Computed values

Calculations on Hf2CuAl (Amm2, #38) with LDA (VWN) yield a mean density of states in a window of roughly ±0.2 eV centred on EF of 1.058 states/eV per atom and a ⟨vF⟩ of 2.676 10⁵ m/s. Calculations on TaTiMo2 (C2/m) with DFT-HSE06 yield a calculated VBM–CBM gap of 0.0 eV.